TlYSe2 in R-3m | r2SCAN+rVV10 | bulk modulus B_0: 46 GPa
BaY2F8 in I222, (112) surface | r2SCAN | surface energy: 0.5 J m⁻²
Lu₂Co₃Ru in R3̄m, #166 | r2SCAN | density: 11.25 g/cm^3 | energy above the convex hull of competing phases: -3 meV per atom | cohesive energy: 5.13 eV per atom | total DOS at the Fermi energy: 0.61 per eV per atom
HfZn₃Ga₃ in R3̄m, #166 | r2SCAN | density: 7.82 g/cm^3 | energy above the convex hull of competing phases: 47 meV per atom | cohesive energy: 2.95 eV per atom | total DOS at the Fermi energy: 0.27 per eV per atom
PtIn₆Ga₂O₈ in Fm3̄m, #225 | the RPA on formation and cohesion (on r2SCAN's orbitals) (remark: from fcc In) | RPA formation energy: -1.68 eV per atom
YV₆Sn₆ in P6/mmm, #191 | r2SCAN | formation enthalpy: -0.3 eV per atom
Ba₂Sr₂Bi₂O in I4/mmm, #139 | HSE06 | calculated minimum direct energy gap: 0.97 eV
Y₃Au(101) in Pnma, #62 | r2SCAN | surface energy: 1.1 J m⁻²